First-principles data

| compound | space group | functional | result |
|---|---|---|---|
| monoclinic CsAuI2Br2 | No. 14 | r²SCAN+rVV10 | electron DOS mass m_de 2.8 m_e; 300 K effective density of conduction-band states N_C 1.2e+20 per cm³; gap to the next-higher conduction band 0.00 eV; effective mass of holes 1.3 m_e; density of states effective mass of holes 5.6 m_e; VB effective density of states at 300 K 3.4e+20 per cm³ |
| orthorhombic NbVB4 | No. 71 | DFT-r2SCAN | 4d-projected local density of states at the Fermi level per eV per niobium atom 0.42; 3d-projected local density of states at the Fermi level per eV per vanadium atom 0.98; 2p-projected local density of states at the Fermi level per eV per boron atom 0.067 |
| trigonal Ca2Ag4In3 | No. 164 | DFT-r2SCAN | width of the hyperbolic region 0.00 eV; mean imaginary part of the interband dielectric function from 800 to 2500 nm 46 |
| orthorhombic ScZrSe2 | No. 44 | DFT-r2SCAN | worst-axis ρ_0λ 82.1 ×10⁻¹⁶ Ω m²; spin polarization of the current 3 % |